DFT results

monoclinic InScN<sub>2</sub> [Cm, no. 8] was studied in HISS (remark: without LO-TO splitting), where its ω<sub>max</sub>(Γ) equals 646 cm⁻¹.

cubic Al<sub>2</sub>Y<sub>6</sub>O [Fm-3m, no. 225] was studied in DFT-PBEsol, where its VRH Poisson's ratio equals 0.242, its longitudinal sound speed in the polycrystalline material equals 5.110 km s⁻¹, its polycrystalline shear wave velocity equals 2.979 km s⁻¹ and its Debye temperature from elastic constants equals 343.7 K.